compound	space group	theory	result
Cu2MgO4	Fd-3m	r2SCAN	mean Bader effective charge QB of Cu 1.46 e; mean Bader effective charge QB of Mg 1.75 e; mean Bader effective charge QB of O -1.17 e
CsGdMnSe3	#63	r2SCAN+rVV10	mean Bader effective charge QB of Cs 0.81 e; mean Bader effective charge QB of Gd 1.85 e; mean Bader effective charge QB of Mn 1.03 e; mean Bader effective charge QB of Se -1.23 e
YCo2RuGa4	#166	r2SCAN	mean Bader effective charge QB of Y 1.67 e; mean Bader effective charge QB of Co -0.38 e; mean Bader effective charge QB of Ru -0.75 e; mean Bader effective charge QB of Ga -0.04 e
Sr2ZnF6	P21/c	r2SCAN	mean Bader effective charge QB of Sr 1.73 e; mean Bader effective charge QB of Zn 1.47 e; mean Bader effective charge QB of F -0.82 e
CaCu2Zn10	#69	r2SCAN	mean Bader effective charge QB of Ca 1.35 e; mean Bader effective charge QB of Cu -0.28 e; mean Bader effective charge QB of Zn -0.08 e
CaZnAs2	#129	r2SCAN	mean Bader effective charge QB of Ca 1.43 e; mean Bader effective charge QB of Zn 0.48 e; mean Bader effective charge QB of As -0.95 e
Ba2PdGe3	Fmmm	r2SCAN	mean Bader effective charge QB of Ba 1.27 e; mean Bader effective charge QB of Pd -0.77 e; mean Bader effective charge QB of Ge -0.59 e
Tl3AsS3	#160	r2SCAN+rVV10	mean Bader effective charge QB of Tl 0.56 e; mean Bader effective charge QB of As 0.79 e; mean Bader effective charge QB of S -0.82 e
Li2Cu(AsO4)(CO3)	#11	r2SCAN	mean Bader effective charge QB of Li 0.92 e; mean Bader effective charge QB of Cu 1.36 e; mean Bader effective charge QB of C 2.39 e; mean Bader effective charge QB of As 2.82 e; mean Bader effective charge QB of O -1.20 e
K2CeUS4	P2/m	r2SCAN+rVV10	mean Bader effective charge QB of K 0.80 e; mean Bader effective charge QB of Ce 1.84 e; mean Bader effective charge QB of U 1.95 e; mean Bader effective charge QB of S -1.35 e
CaMgAg	#12	r2SCAN	mean Bader effective charge QB of Ca 1.34 e; mean Bader effective charge QB of Mg 0.74 e; mean Bader effective charge QB of Ag -2.08 e
KCaCrCl6	P-31c	r2SCAN+U+rVV10	mean Bader effective charge QB of K 0.87 e; mean Bader effective charge QB of Ca 1.60 e; mean Bader effective charge QB of Cr 1.68 e; mean Bader effective charge QB of Cl -0.69 e
In5I5Br	C2/m	r2SCAN+rVV10	mean Bader effective charge QB of In 0.69 e; mean Bader effective charge QB of I -0.55 e; mean Bader effective charge QB of Br -0.69 e
Sc5Ga4Al	#123	r2SCAN	mean Bader effective charge QB of Sc 1.35 e; mean Bader effective charge QB of Ga -1.38 e; mean Bader effective charge QB of Al -1.23 e
SrAg3As2	#12	r2SCAN	mean Bader effective charge QB of Sr 1.45 e; mean Bader effective charge QB of Ag 0.03 e; mean Bader effective charge QB of As -0.76 e
Cs3Ga2S4	#15	r2SCAN+rVV10	mean Bader effective charge QB of Cs 0.80 e; mean Bader effective charge QB of Ga 1.05 e; mean Bader effective charge QB of S -1.12 e
Cs6MgCl8	#225	r2SCAN+rVV10	mean Bader effective charge QB of Cs 0.86 e; mean Bader effective charge QB of Mg 1.75 e; mean Bader effective charge QB of Cl -0.86 e
CuAu	#12	r2SCAN	mean Bader effective charge QB of Cu 0.30 e; mean Bader effective charge QB of Au -0.30 e
C16H14CdN2O6	#15	r2SCAN+rVV10	mean Bader effective charge QB of N -1.34 e; mean Bader effective charge QB of H 0.25 e; mean Bader effective charge QB of Cd 1.37 e; mean Bader effective charge QB of C 0.34 e; mean Bader effective charge QB of O -1.26 e
La3FeAl3Si2	#189	r2SCAN	mean Bader effective charge QB of La 1.31 e; mean Bader effective charge QB of Fe -1.19 e; mean Bader effective charge QB of Al 0.28 e; mean Bader effective charge QB of Si -1.79 e
CaPa(PO4)2	P-1	r2SCAN	mean Bader effective charge QB of Ca 1.68 e; mean Bader effective charge QB of Pa 2.85 e; mean Bader effective charge QB of P 3.88 e; mean Bader effective charge QB of O -1.54 e
Ca4PtZn	#15	r2SCAN	mean Bader effective charge QB of Ca 1.20 e; mean Bader effective charge QB of Pt -2.36 e; mean Bader effective charge QB of Zn -2.42 e
Sr2AlO3F	#129	r2SCAN	mean Bader effective charge QB of Sr 1.60 e; mean Bader effective charge QB of Al 2.57 e; mean Bader effective charge QB of O -1.63 e; mean Bader effective charge QB of F -0.88 e
CsTlThCl6	#163	r2SCAN+rVV10	mean Bader effective charge QB of Cs 0.89 e; mean Bader effective charge QB of Tl 0.80 e; mean Bader effective charge QB of Th 2.61 e; mean Bader effective charge QB of Cl -0.72 e